Formula	Symmetry	Theory	Atomic volume [Å³/atom]
Ti2FeIn	No. 2	PET-OMat-S (machine-learned potential)	17